DFT results

crystal  symmetry  case  theory  vacuum work function [eV]
intermetallic Mg3Ir2Ag(110) surface  P4/mmm, No. 123  9.0 Å film  MS-PBEl  4.23
intermetallic YScAgCu(110) surface  P4mm, No. 99  11.9 Å film  DFT (PBEsol)  3.42
intermetallic AgCuNiSn(010) surface  Ama2, No. 40  8.9 Å film  r2SCAN+rVV10  4.48
intermetallic Ti2VIr3(110) surface  P4/mmm, No. 123  8.0 Å film  DFT (r2SCAN)  4.43
intermetallic TiIr2(100) surface  Cmmm, No. 65  3.8 Å film  DFT (r2SCAN)  4.70
intermetallic MnNiSn(110) surface  F-43m, No. 216  10.2 Å film  DFT (PBEsol)  4.38
intermetallic WPt3Ni(010) surface  C2/c, No. 15  13.7 Å film  hybrid DFT (HSE06)  5.26
intermetallic Pd4Ni  -  (001) surface slab, about 9 Å thick ({100} on the underlying cubic axes), with Li for the outermost Pd  DFT (PBEsol)  2.99
V3C  Pnma  (010) surface, 16.4 Å film  r2SCAN+rVV10  4.08
intermetallic Ni2CuAl(100) surface  I4/mmm, No. 139  7.4 Å film  DFT (PBEsol)  4.76
BaAg2Al  -  (11-20) film, about 11 Å thick (on the ordered crystal's own axes), with Cu for the outermost Ag  hybrid DFT (HSE06)  3.05
HfSeTe  Pm, No. 6  2D form, 2 layers  MS-B86bl  4.80
rubidium nickel sulfide Rb2NiS2  -  (010) surface slab, about 11 Å thick (on the ordered crystal's own axes), with Te for the outermost S  DFT (LDA)  3.85
Ca2MgPt2  -  (100) film, about 9 Å thick, with Ba for the outermost Ca  DFT (PBEsol)  2.39
barium ruthenium iridium arsenide BaRuIrAs2  I-4m2, No. 119  (100) surface, 6.1 Å film  DFT (PBEsol)  3.89
intermetallic Ta8Ni(110) surface  I4/mmm, No. 139  20.2 Å film  DFT (r2SCAN)  4.89